Relaxed structures from a DFT study of the etch step (*N)3Si(NH2) + HF(g) + HF(g) → (*N)2SiF(NH2) + *NH + HF(g) (HF breaking the Si-N back bond, with a second HF as the proton's relay) on amorphous Si3N4 with 4.3 NH2 and 4.3 NH per nm²

They can include metastable forms and reference structures, such as a clean host or a free molecule. Learned potentials proposed many of the starting structures, and made any amorphous part.

A slab (F2H30N46Si31), relaxed in r2SCAN+rVV10 with the first 39 atoms held:
109
Lattice="10.7284 0 0 0.5929 10.8538 0 0 0 27.5" pbc="T T F"
H 2.188 4.547 6
H 5.754 2.33 6.18
H 10.494 4.261 6.169
H 3.997 7.335 6.398
H 6.981 8.052 6.417
H 3.483 2.948 6.589
H 6.258 10.457 6.727
H 5.228 4.859 6.786
Si 1.007 4.577 6.898
H 1.956 8.568 7.009
H 10.335 1.802 7.178
N 3.734 6.919 7.282
Si 5.192 1.868 7.478
N 3.711 2.662 7.536
N 8.811 6.255 7.483
H 2.967 10.382 7.474
N 5.474 0.144 7.553
H 8.732 0.884 7.605
H 11.187 8.916 7.608
N 0.959 6.191 7.706
Si 7.428 7.49 7.714
N 8.138 0.096 7.828
Si 4.791 5.75 7.882
Si 2.231 7.385 7.867
N 10.335 8.554 8.019
N 1.193 3.546 8.275
Si 10.277 6.88 8.401
N 3.258 10.443 8.433
Si 10.619 2.415 8.501
N 6.178 6.616 8.522
Si 6.697 0.455 8.707
N 6.376 2.136 8.839
Si 2.889 3.427 8.774
Si 9.291 9.658 8.783
Si 8.696 4.95 8.914
N 7.897 8.588 8.904
N 9.094 3.269 8.985
N 3.942 4.813 9.137
N 2.371 7.853 9.543
Si 2.249 0.798 9.608
N 0.532 1.132 9.557
Si 3.479 9.254 9.633
Si 7.497 3.031 9.837
N 9.796 5.971 9.785
N 7.272 4.739 9.88
N 3.065 2.26 10
N 4.979 8.651 10.02
Si 6.646 8.915 10.039
Si 6.43 6.198 10.217
N 7.1 10.531 10.341
N 9.638 10.517 10.321
Si 3.915 5.095 10.822
N 3.382 10.561 10.824
Si 10.514 0.267 10.892
Si 1.963 7.056 11.099
N 7.022 7.595 11.105
N 5.013 6.274 11.229
N 2.285 5.339 11.257
Si 10.019 5.756 11.447
N 7.791 2.478 11.461
Si 8.414 10.338 11.524
Si 3.646 2.455 11.623
N 4.614 3.799 11.615
Si 4.753 7.925 11.63
N 0.966 9.691 11.621
N 10.519 4.123 11.804
N 11.108 7.059 11.77
N 3.059 7.973 12.132
N 4.756 1.277 12.199
Si 4.461 10.697 12.168
N 10.467 1.366 12.256
Si 9.42 2.799 12.279
Si 1.437 4.27 12.391
Si 10.62 8.581 12.439
N 8.944 8.858 12.368
Si 6.467 1.786 12.548
H 5.078 4.004 12.499
N 8.686 6.003 12.484
N 2.21 2.701 12.59
Si 7.896 7.501 12.582
N 5.292 9.278 12.586
Si 2.154 9.31 12.804
N 7.382 0.396 12.903
Si 1.212 1.446 13.217
H 8.642 5.359 13.267
N 2.989 10.811 13.306
H 5.626 9.255 13.547
H 7.735 10.694 13.721
N 6.172 2.892 13.823
N 9.05 3.217 13.92
N 0.885 8.817 13.872
N 1.399 4.924 13.98
H 1.314 5.925 14.08
N 7.077 7.5 14.067
H 6.958 3.399 14.206
H 3.358 10.85 14.3
H 9.881 3.579 14.384
H 8.697 2.452 14.483
H 5.519 2.584 14.531
H 6.811 6.638 14.513
H 2.044 4.546 14.657
H 0.961 8.195 14.662
H 6.921 8.309 14.655
N 0.818 1.689 14.853
F 6.272 10.125 15.086
H 10.772 1.147 15.212
H 5.322 10.665 15.345
F 3.719 0.358 15.509
H 1.594 1.636 15.504

A slab (F2H30N46Si31), relaxed in r2SCAN+rVV10 with the first 39 atoms held:
109
Lattice="10.7284 0 0 0.5929 10.8538 0 0 0 27.5" pbc="T T F"
H 2.188 4.547 6
H 5.754 2.33 6.18
H 10.494 4.261 6.169
H 3.997 7.335 6.398
H 6.981 8.052 6.417
H 3.483 2.948 6.589
H 6.258 10.457 6.727
H 5.228 4.859 6.786
Si 1.007 4.577 6.898
H 1.956 8.568 7.009
H 10.335 1.802 7.178
N 3.734 6.919 7.282
Si 5.192 1.868 7.478
N 3.711 2.662 7.536
N 8.811 6.255 7.483
H 2.967 10.382 7.474
N 5.474 0.144 7.553
H 8.732 0.884 7.605
H 11.187 8.916 7.608
N 0.959 6.191 7.706
Si 7.428 7.49 7.714
N 8.138 0.096 7.828
Si 4.791 5.75 7.882
Si 2.231 7.385 7.867
N 10.335 8.554 8.019
N 1.193 3.546 8.275
Si 10.277 6.88 8.401
N 3.258 10.443 8.433
Si 10.619 2.415 8.501
N 6.178 6.616 8.522
Si 6.697 0.455 8.707
N 6.376 2.136 8.839
Si 2.889 3.427 8.774
Si 9.291 9.658 8.783
Si 8.696 4.95 8.914
N 7.897 8.588 8.904
N 9.094 3.269 8.985
N 3.942 4.813 9.137
N 2.371 7.853 9.543
N 0.55 1.137 9.549
Si 2.272 0.798 9.612
Si 3.479 9.261 9.632
Si 7.494 3.037 9.832
N 9.808 5.949 9.786
N 7.269 4.742 9.88
N 3.084 2.264 9.997
N 4.975 8.632 9.993
Si 6.631 8.926 10.032
Si 6.422 6.205 10.219
N 7.104 10.538 10.338
N 9.649 10.546 10.305
Si 3.914 5.096 10.823
N 3.434 10.567 10.807
Si 10.548 0.25 10.879
Si 1.957 7.067 11.115
N 7.009 7.61 11.098
N 5.006 6.282 11.243
N 2.295 5.337 11.302
N 7.803 2.485 11.471
Si 10.004 5.757 11.457
Si 8.43 10.349 11.499
Si 3.662 2.456 11.618
N 4.654 3.792 11.586
Si 4.713 7.946 11.613
N 0.974 9.665 11.591
N 11.096 7.051 11.762
N 10.488 4.125 11.894
N 3.04 7.993 12.142
N 4.742 1.275 12.25
N 10.527 1.349 12.244
Si 9.459 2.729 12.225
N 8.959 8.88 12.339
Si 4.383 10.702 12.265
Si 1.434 4.271 12.433
N 8.646 6.014 12.449
Si 10.632 8.58 12.425
Si 6.445 1.789 12.548
H 5.093 4.036 12.466
Si 7.909 7.536 12.536
N 2.242 2.724 12.586
N 5.268 9.28 12.589
Si 2.14 9.356 12.841
N 7.39 0.406 12.893
Si 1.319 1.4 13.226
H 8.614 5.51 13.334
N 2.944 10.824 13.313
H 5.758 9.095 13.462
H 7.809 10.658 13.688
N 6.221 2.861 13.862
N 0.85 8.831 13.869
N 9.11 2.808 14.009
N 1.341 4.851 14.047
N 7.089 7.697 14.053
H 6.8 3.63 14.174
H 8.427 2.092 14.257
H 0.642 5.542 14.304
H 5.39 2.758 14.423
H 8.785 3.722 14.432
H 6.642 6.844 14.373
H 10.013 2.512 14.482
H 2.213 5.076 14.508
H 0.884 8.161 14.624
N 0.819 1.817 14.837
H 7.763 7.932 14.777
F 8.167 4.988 15.019
H 1.313 2.608 15.233
H 9.128 5.913 15.236
F 9.855 6.611 15.269
H 0.792 1.046 15.49

A slab (H28N46Si31), relaxed in r2SCAN+rVV10 with the first 39 atoms held:
105
Lattice="10.7284 0 0 0.5929 10.8538 0 0 0 27.5" pbc="T T F"
H 2.188 4.547 6
H 5.754 2.33 6.18
H 10.494 4.261 6.169
H 3.997 7.335 6.398
H 6.981 8.052 6.417
H 3.483 2.948 6.589
H 6.258 10.457 6.727
H 5.228 4.859 6.786
Si 1.007 4.577 6.898
H 1.956 8.568 7.009
H 10.335 1.802 7.178
N 3.734 6.919 7.282
Si 5.192 1.868 7.478
N 3.711 2.662 7.536
N 8.811 6.255 7.483
H 2.967 10.382 7.474
N 5.474 0.144 7.553
H 8.732 0.884 7.605
H 11.187 8.916 7.608
N 0.959 6.191 7.706
Si 7.428 7.49 7.714
N 8.138 0.096 7.828
Si 4.791 5.75 7.882
Si 2.231 7.385 7.867
N 10.335 8.554 8.019
N 1.193 3.546 8.275
Si 10.277 6.88 8.401
N 3.258 10.443 8.433
Si 10.619 2.415 8.501
N 6.178 6.616 8.522
Si 6.697 0.455 8.707
N 6.376 2.136 8.839
Si 2.889 3.427 8.774
Si 9.291 9.658 8.783
Si 8.696 4.95 8.914
N 7.897 8.588 8.904
N 9.094 3.269 8.985
N 3.942 4.813 9.137
N 2.371 7.853 9.543
Si 2.262 0.796 9.616
N 0.541 1.135 9.556
Si 3.484 9.262 9.631
Si 7.498 3.028 9.839
N 9.796 5.968 9.783
N 7.276 4.741 9.896
N 3.08 2.261 9.997
N 4.978 8.627 9.998
Si 6.637 8.919 10.038
Si 6.423 6.199 10.215
N 7.104 10.531 10.344
N 9.649 10.518 10.316
Si 3.922 5.09 10.826
N 3.424 10.561 10.811
Si 10.532 0.266 10.9
Si 1.964 7.063 11.103
N 7.031 7.591 11.099
N 5.012 6.282 11.248
N 2.298 5.337 11.284
Si 10.029 5.747 11.438
N 7.794 2.456 11.457
Si 8.428 10.336 11.509
Si 3.653 2.448 11.625
N 4.639 3.788 11.6
Si 4.702 7.944 11.613
N 0.963 9.676 11.614
N 10.509 4.114 11.791
N 11.107 7.048 11.755
N 3.035 7.986 12.143
N 4.739 1.269 12.251
N 10.501 1.358 12.263
Si 9.445 2.757 12.273
Si 4.373 10.706 12.27
Si 1.427 4.237 12.366
Si 10.637 8.57 12.423
N 8.959 8.859 12.374
Si 6.457 1.771 12.544
H 5.113 4.003 12.474
N 8.735 6.032 12.522
Si 7.914 7.512 12.543
N 2.218 2.702 12.576
N 5.259 9.277 12.587
Si 2.141 9.356 12.842
N 7.389 0.384 12.897
H 8.512 5.304 13.189
Si 1.28 1.39 13.266
N 2.939 10.816 13.327
H 5.767 9.121 13.451
H 7.898 10.684 13.735
N 6.23 2.895 13.82
N 9.084 3.184 13.923
N 0.861 8.79 13.874
N 1.304 4.843 13.998
N 7.023 7.629 14.032
H 0.935 5.785 14.06
H 7.066 3.319 14.207
H 6.377 6.873 14.232
H 9.853 3.73 14.301
H 8.972 2.374 14.525
H 5.524 2.683 14.509
H 2.175 4.811 14.516
H 0.968 8.117 14.618
H 7.608 7.769 14.846
N 0.858 1.672 14.906
H 0.807 2.632 15.215
H 1.393 1.119 15.559

A slab (F2H30N46Si31), relaxed in r2SCAN+rVV10 with the first 39 atoms held:
109
Lattice="10.7284 0 0 0.5929 10.8538 0 0 0 27.5" pbc="T T F"
H 2.188 4.547 6
H 5.754 2.33 6.18
H 10.494 4.261 6.169
H 3.997 7.335 6.398
H 6.981 8.052 6.417
H 3.483 2.948 6.589
H 6.258 10.457 6.727
H 5.228 4.859 6.786
Si 1.007 4.577 6.898
H 1.956 8.568 7.009
H 10.335 1.802 7.178
N 3.734 6.919 7.282
Si 5.192 1.868 7.478
N 3.711 2.662 7.536
N 8.811 6.255 7.483
H 2.967 10.382 7.474
N 5.474 0.144 7.553
H 8.732 0.884 7.605
H 11.187 8.916 7.608
N 0.959 6.191 7.706
Si 7.428 7.49 7.714
N 8.138 0.096 7.828
Si 4.791 5.75 7.882
Si 2.231 7.385 7.867
N 10.335 8.554 8.019
N 1.193 3.546 8.275
Si 10.277 6.88 8.401
N 3.258 10.443 8.433
Si 10.619 2.415 8.501
N 6.178 6.616 8.522
Si 6.697 0.455 8.707
N 6.376 2.136 8.839
Si 2.889 3.427 8.774
Si 9.291 9.658 8.783
Si 8.696 4.95 8.914
N 7.897 8.588 8.904
N 9.094 3.269 8.985
N 3.942 4.813 9.137
N 2.371 7.853 9.543
Si 2.258 0.793 9.618
N 0.536 1.145 9.575
Si 3.485 9.264 9.631
Si 7.493 3.032 9.846
N 9.806 5.961 9.789
N 7.275 4.745 9.892
N 3.091 2.256 9.986
N 4.976 8.63 10.004
Si 6.636 8.915 10.041
Si 6.422 6.205 10.217
N 7.099 10.528 10.339
N 9.638 10.516 10.323
Si 3.932 5.097 10.819
N 3.411 10.556 10.811
Si 10.516 0.269 10.913
Si 1.955 7.086 11.097
N 7.041 7.587 11.096
N 2.295 5.354 11.249
N 5.004 6.296 11.235
N 7.776 2.478 11.474
Si 10.017 5.758 11.453
Si 8.411 10.323 11.516
Si 3.678 2.447 11.604
N 4.643 3.806 11.628
Si 4.688 7.948 11.624
N 0.948 9.675 11.619
N 10.511 4.119 11.838
N 11.108 7.047 11.782
N 3.019 7.996 12.146
N 4.737 1.259 12.221
Si 1.447 4.214 12.246
N 10.479 1.362 12.29
Si 9.4 2.761 12.308
Si 4.365 10.708 12.268
Si 10.621 8.576 12.443
N 8.943 8.849 12.392
N 2.221 2.709 12.523
N 8.725 6.023 12.531
Si 6.438 1.777 12.566
H 4.876 4.113 12.573
Si 7.891 7.497 12.563
N 5.246 9.279 12.593
Si 2.132 9.376 12.848
N 7.361 0.375 12.884
Si 1.277 1.427 13.233
H 8.578 5.298 13.229
N 2.923 10.846 13.315
H 5.737 9.116 13.466
H 7.933 10.724 13.756
N 6.214 2.757 13.94
N 8.994 3.237 13.917
N 1.587 5.019 13.904
H 1.092 5.909 13.925
N 0.85 8.821 13.886
N 6.957 7.578 14.017
H 6.653 3.655 14.055
H 2.638 5.193 14.086
H 6.251 6.863 14.169
F 4.118 5.16 14.293
H 5.324 2.716 14.424
H 8.293 2.681 14.394
H 9.833 3.24 14.492
H 1.241 4.399 14.638
H 0.94 8.223 14.693
N 0.898 2.025 14.811
H 7.483 7.704 14.87
H 3.898 4.086 14.983
H 1.759 2.195 15.331
H 0.29 1.437 15.368
F 3.643 3.206 15.452

A slab (F2H30N46Si31), relaxed in r2SCAN+rVV10 with the first 39 atoms held:
109
Lattice="10.7284 0 0 0.5929 10.8538 0 0 0 27.5" pbc="T T F"
H 2.188 4.547 6
H 5.754 2.33 6.18
H 10.494 4.261 6.169
H 3.997 7.335 6.398
H 6.981 8.052 6.417
H 3.483 2.948 6.589
H 6.258 10.457 6.727
H 5.228 4.859 6.786
Si 1.007 4.577 6.898
H 1.956 8.568 7.009
H 10.335 1.802 7.178
N 3.734 6.919 7.282
Si 5.192 1.868 7.478
N 3.711 2.662 7.536
N 8.811 6.255 7.483
H 2.967 10.382 7.474
N 5.474 0.144 7.553
H 8.732 0.884 7.605
H 11.187 8.916 7.608
N 0.959 6.191 7.706
Si 7.428 7.49 7.714
N 8.138 0.096 7.828
Si 4.791 5.75 7.882
Si 2.231 7.385 7.867
N 10.335 8.554 8.019
N 1.193 3.546 8.275
Si 10.277 6.88 8.401
N 3.258 10.443 8.433
Si 10.619 2.415 8.501
N 6.178 6.616 8.522
Si 6.697 0.455 8.707
N 6.376 2.136 8.839
Si 2.889 3.427 8.774
Si 9.291 9.658 8.783
Si 8.696 4.95 8.914
N 7.897 8.588 8.904
N 9.094 3.269 8.985
N 3.942 4.813 9.137
N 2.371 7.853 9.543
Si 2.266 0.796 9.614
N 0.544 1.139 9.555
Si 3.483 9.26 9.632
Si 7.491 3.038 9.838
N 9.807 5.952 9.792
N 7.269 4.744 9.879
N 3.083 2.26 9.995
N 4.976 8.639 10.015
Si 6.636 8.92 10.038
Si 6.423 6.205 10.22
N 7.1 10.536 10.339
N 9.642 10.537 10.305
Si 3.92 5.089 10.822
N 3.413 10.557 10.812
Si 10.527 0.265 10.88
Si 1.968 7.053 11.095
N 7.014 7.602 11.102
N 5.004 6.279 11.235
N 2.289 5.332 11.265
N 7.791 2.498 11.475
Si 10.009 5.739 11.466
Si 8.418 10.344 11.501
Si 3.66 2.446 11.619
N 4.641 3.789 11.603
Si 4.722 7.933 11.629
N 0.957 9.674 11.593
N 0.384 7.04 11.76
N 10.506 4.108 11.88
N 3.03 7.979 12.146
N 4.738 1.26 12.231
Si 9.44 2.741 12.235
N 10.495 1.342 12.259
N 8.954 8.873 12.332
Si 4.38 10.699 12.261
Si 1.469 4.262 12.409
Si 10.615 8.562 12.364
H 5.06 4.039 12.494
N 8.687 6.029 12.486
Si 6.439 1.782 12.572
N 2.224 2.693 12.571
Si 7.9 7.524 12.558
N 5.264 9.273 12.605
Si 2.149 9.36 12.801
N 7.375 0.388 12.878
Si 1.289 1.396 13.22
H 8.559 5.488 13.349
N 2.932 10.815 13.312
H 5.576 9.071 13.548
H 8.091 10.79 13.772
N 6.185 2.805 13.9
N 0.829 8.814 13.867
N 9.078 2.903 13.999
N 1.626 4.996 13.952
H 1.413 5.98 14.014
N 7.067 7.574 14.06
H 6.716 3.616 14.223
H 8.539 2.099 14.323
H 5.315 2.703 14.398
H 8.554 3.818 14.372
H 9.994 2.819 14.48
H 7.087 6.674 14.543
H 0.961 8.069 14.541
H 10.771 9.874 14.63
H 7.373 8.291 14.704
N 0.813 1.856 14.822
H 1.269 4.504 14.758
F 7.825 4.87 14.79
F 10.203 10.55 15.121
H 0.242 1.147 15.281
H 1.607 2.064 15.417
